Simulation summary

rhombohedral CdZn7(O2)8 (space group R-3, no. 148) / r²SCANh / V/N 9.9 Å^3/atom
tetragonal TiTaN (space group P4/nmm, no. 129) / r²SCAN, harmonic / r2SCAN frequency of the lowest optical mode at Γ (negative values denote imaginary frequencies) 98 1/cm / highest Γ-point phonon frequency without LO-TO splitting (r2SCAN) 597 1/cm / lowest wavenumber of the cell-doubling phonons calculated with r2SCAN (negative if imaginary) 56 1/cm / frequency of the leading phonon instability in r²SCAN (negative, 0 if no mode is unstable) 0 1/cm / maximum phonon wavenumber at the r2SCAN level 635 1/cm / average phonon frequency (r2SCAN) 326 1/cm
tetragonal ScHfSn (space group P4/nmm, no. 129) / DFT (r2SCAN) / V/N 23.3 Å^3/atom
monoclinic K2Ca2IrO6 (space group C2/m, no. 12) / DFT (r2SCAN) / magnetic moment per atom 0.00 μ_B/atom